## Mg₃Y₂N₄ (P6₃/mmc)
r²SCAN results
bulk modulus B: 138 GPa

## Ga₃PtLa₄ (Pmm2)
r²SCAN+rVV10 results
bulk modulus B: 60 GPa

## BiHgSr₂ (P4/mmm)
r²SCAN+rVV10 results
bulk modulus B: 35 GPa

## VTaO₅ (C2/c)
r²SCAN+U+rVV10 results
bulk modulus B: 60 GPa

## In₂Se₅ (Cc)
r²SCAN+rVV10 results
bulk modulus B: 21 GPa

## Gd₂B₅ (P2₁/c)
r²SCAN results
bulk modulus B: 127 GPa

## NiBa₂F₆ (P3̄m1)
r²SCAN+U+rVV10 results
bulk modulus B: 86 GPa

## WMo7Re (C2/m)
r²SCAN results
bulk modulus B: 288 GPa

## Ti₉Si₅Te₂ (P2₁/c)
r²SCAN results
bulk modulus B: 125 GPa

## Ir₂Sc₂O₇ (Fd3̄m)
r²SCAN results
bulk modulus B: 228 GPa

## Sc₂BaGe₂ (I4/mmm)
r²SCAN+rVV10 results
bulk modulus B: 31 GPa

## Al₁₈Zn₂Hf₃Mg (Pmm2)
r²SCAN results
bulk modulus B: 99 GPa

## Pb3O4 (P-421c)
r²SCAN results
bulk modulus B: 34 GPa

## Zr₃Sb (Cmcm)
r²SCAN results
bulk modulus B: 102 GPa

## NbCuAg₂Te₄ (P4̄2m)
r²SCAN+rVV10 results
bulk modulus B: 28 GPa

## IrY₂ (Pnnm)
r²SCAN results
bulk modulus B: 85 GPa